Calculated properties

Task: estimate the ωB97M-V/SMD//B3LYP-D4 with 12 explicit outer waters result for the substitution step from [MoF2(OH)2(H2O)2] + HF to [MoF3(OH)(H2O)2] + H2O in water (remark: not checked against measurements, and ωB97M-V/SMD's mean absolute error on binding constants is 1.8 log units).
Answer: log10 of the equilibrium constant at 25 °C 3.5 and standard Gibbs energy of reaction at 25 °C -20.0 kJ/mol

Task: estimate the PBE0-D3(BJ)/SMD//B3LYP-D4 with no outer waters result for the aqueous equilibrium [TeO(OH)5]⁻ + C6H6O2 ⇌ [TeO(C6H4O2)(OH)3]⁻ + 2 H2O (ligand, in any protonation state: catecholate) (remark: not checked against measurements, and ωB97M-V/SMD's mean absolute error on binding constants is 8.1 log units).
Answer: log10 of the equilibrium constant at 25 °C 5.5

Q: What does DLPNO-CCSD(T)/CBS//B3LYP-D4 plus ωB97M-V/SMD solvation with no outer waters give for the binding of C3H4O4 to [Si(C3H3O4)(OH)3] in water to give [Si(C3H2O4)(C3H3O4)(OH)(H2O)2] (ligand, in any protonation state: malonate) (remark: not checked against measurements, and ωB97M-V/SMD's mean absolute error on binding constants is 8.1 log units)?
A: The log10 of the equilibrium constant at 25 °C is -11.9.

Task: estimate the PBE0-D3(BJ)/SMD//B3LYP-D4 with no outer waters result for [SiO2(OH)2]2- + C6H5NO2 = [SiO2(C6H4NO2)(OH)]2- + H2O (aqueous) (ligand, in any protonation state: picolinate) (remark: not checked against measurements, and ωB97M-V/SMD's mean absolute error on binding constants is 8.1 log units).
Answer: log10 of the equilibrium constant at 25 °C -3.9

Task: estimate the PBE0-D3(BJ)/SMD//B3LYP-D4 with no outer waters result for the aqueous equilibrium [MoO2(OH)2(H2O)] + C6H8O7 ⇌ [MoO2(C6H7O7)(OH)] + 2 H2O (ligand, in any protonation state: citrate) (remark: not checked against measurements, and ωB97M-V/SMD's mean absolute error on binding constants is 8.1 log units).
Answer: log10 of the equilibrium constant at 25 °C 4.4

Q: What does ωB97M-V/C-PCM//B3LYP-D4 with no outer waters give for [Si(H2SiO4)(OH)3]⁻ + H4SiO4 = [Si(H2SiO4)(H3SiO4)(OH)2]⁻ + H2O (aqueous) (ligand, in any protonation state: silicate) (remark: not checked against measurements, and ωB97M-V/SMD's mean absolute error on binding constants is 8.1 log units)?
A: The log10 of the equilibrium constant at 25 °C is 5.0.

Task: estimate the r2SCAN-D4/SMD//B3LYP-D4 with 12 explicit outer waters result for the aqueous equilibrium [TiO(H2O)5]²⁺ + Cl⁻ + H⁺ ⇌ [TiCl(OH)(H2O)4]²⁺ + H2O (remark: not checked against measurements, and ωB97M-V/SMD's mean absolute error on binding constants is 1.8 log units).
Answer: log10 of the equilibrium constant at 25 °C -1.2

Q: What does ωB97M-V/C-PCM//B3LYP-D4 with no outer waters give for [WO4]2- + C6H8O7 = [WO2(C6H5O7)(OH)]2- + H2O (aqueous) (ligand, in any protonation state: citrate) (remark: not checked against measurements, and ωB97M-V/SMD's mean absolute error on binding constants is 8.1 log units)?
A: The log10 of the equilibrium constant at 25 °C is 23.9.

Q: What does LC-ωPBE-D3(BJ)/SMD//B3LYP-D4 with no outer waters give for the substitution step from [MoO2(C2H4NO2)(OH)(H2O)] + C2H5NO2 to [MoO2(C2H4NO2)(C2H5NO2)(OH)] + H2O in water (ligand, in any protonation state: glycinate) (remark: not checked against measurements, and ωB97M-V/SMD's mean absolute error on binding constants is 8.1 log units)?
A: The log10 of the equilibrium constant at 25 °C is 3.9.

Task: estimate the r2SCAN-D4/SMD//B3LYP-D4 with no outer waters and a literature proton hydration energy result for NbO(OH)3(H2O)2(aq) + H⁺ + HSO4⁻ = Nb(SO4)(OH)3(H2O)2(aq) + H2O (ligand, in any protonation state: sulfate) (remark: not checked against measurements, and ωB97M-V/SMD's mean absolute error on binding constants is 8.1 log units).
Answer: log10 of the equilibrium constant at 25 °C 3.9

Task: estimate the PBE0-D3(BJ)/SMD//B3LYP-D4 with 12 explicit outer waters result for the substitution step from [Si(OH)4] + C4H6O5 to [Si(C4H4O5)(OH)2(H2O)] + H2O in water (ligand, in any protonation state: L-malate) (remark: not checked against measurements, and ωB97M-V/SMD's mean absolute error on binding constants is 1.8 log units).
Answer: log10 of the equilibrium constant at 25 °C -3.1

Task: estimate the ωB97M-V/SMD//B3LYP-D4 with no outer waters and a literature proton hydration energy result for the exchange equilibrium [WO2Cl(OH)3]^2- + Cl^- + H^+ <=> [WO2Cl2(OH)2]^2- + H2O in aqueous medium (remark: not checked against measurements, and ωB97M-V/SMD's mean absolute error on binding constants is 8.1 log units).
Answer: log10 of the equilibrium constant at 25 °C 9.1 and standard Gibbs energy of reaction at 25 °C -52.0 kJ/mol